Computed values

At the DFT (PBE) level, EuRe<sub>2</sub>B<sub>6</sub> (Immm, #71) shows a ρ of 10.59 g/cc, a ΔE vs. competing phases of 72 meV per atom, a cohesive energy of the solid of 6.49 eV atom⁻¹ and a N(E<sub>F</sub>) of 0.43 per eV per atom. According to DFT (PBE), CsAgZrSe3 (Cmcm) has a ρ of 5.43 g/cc, a ΔE vs. competing phases of 16 meV per atom and a cohesive energy of the solid of 3.95 eV atom⁻¹. At the r2SCAN meta-GGA level, K<sub>2</sub>TcF<sub>6</sub> (P-3m1, #164) shows a ρ of 3.62 g/cc, a ΔE vs. competing phases of -135 meV per atom and a cohesive energy of the solid of 4.33 eV atom⁻¹. At the r2SCAN meta-GGA level, VReRuP (I-4) shows a ρ of 11.70 g/cc, a ΔE vs. competing phases of 102 meV per atom, a cohesive energy of the solid of 5.97 eV atom⁻¹ and a N(E<sub>F</sub>) of 0.74 per eV per atom.